First-principles data

Q: What does DFT (r2SCAN) give for Ca2Ni3Ga9 (C2/c)?
A: The E_form is -0.4 eV atom⁻¹.